First-principles data

With r2SCAN, we obtain for a (11-20)-oriented rhombohedral ordered CdS0.25Se0.25Te0.5 surface in R3m, no. 160 (4.4 Å film) an electron affinity χ of 3.47 eV.
With PBE+D3, we obtain for a (010)-oriented orthorhombic Au2O3 surface in Fdd2, no. 43 (12.8 Å film) an ionization potential (IP) of 6.49 eV.
Calculations on a (010)-oriented monoclinic CdV2O6 surface in C2/m, no. 12 (3.6 Å film) with PBE+D2 yield an electron affinity χ of 4.68 eV.
Calculations on trigonal ordered Mg0.5Zn0.5Te in P3m1, no. 156 with PBE yield a mean atomic volume of 32.0 Å^3/atom.